Calculated properties

At the DFT-PBEsol level, Cu substituting for Al at the (211) twin boundary in θ-CuAl2 (solute coverage 1.36 atoms/nm²) (remark: not checked against measurements; may include another fault beside the boundary) shows a segregation energy from the same sort of site in bulk CuAl$_2$ (negative if bound) at the most stable site of -0.46 eV.